First-principles data

With DFT-HSE06, we obtain for B on Si's site next to Sn on Si's site in diamond cubic Si (space group Fd-3m) (in its lowest form at each charge) a change in charged-state formation energy at EF = VBM, q = -1, hydrostatic ΔV/V = -1.5% of -57 meV, a change in charged-state formation energy at EF = VBM, q = -1, hydrostatic ΔV/V = +1.5% of 53 meV, a change in defect formation energy at -2% biaxial strain in the (001) plane, most favorable orientation, charge state -1, Fermi level at the VBM of -194 meV, a change in defect formation energy at +2% biaxial strain in the (001) plane, most favorable orientation, charge state -1, Fermi level at the VBM of -82 meV, a strain-induced shift in formation energy for the lowest-energy defect orientation, uniaxial stress along [110], -1% strain, q = -1, EF = E_VBM of -101 meV and a strain-induced shift in formation energy for the lowest-energy defect orientation, uniaxial stress along [110], +1% strain, q = -1, EF = E_VBM of -24 meV. Calculations on C on O's site next to N on O's site in monoclinic HfO2 (space group P21/c) (in its lowest form at each charge) with DFT-HSE06 (remark: the supercell may bias an open shell's anisotropy; not checked against measurements) yield a change in charged-state formation energy at EF = VBM, q = +2, hydrostatic ΔV/V = -1.5% of 30 meV, a change in charged-state formation energy at EF = VBM, q = +2, hydrostatic ΔV/V = +1.5% of -69 meV, a strain-induced shift in formation energy under -2% in-plane biaxial strain on (001), q = +2, EF = E_VBM of 19 meV, a strain-induced shift in formation energy under +2% in-plane biaxial strain on (001), q = +2, EF = E_VBM of -137 meV, a change in defect formation energy at -1% strain under uniaxial stress along [100], charge state +2, Fermi level at the VBM of -2 meV and a change in defect formation energy at +1% strain under uniaxial stress along [100], charge state +2, Fermi level at the VBM of -12 meV.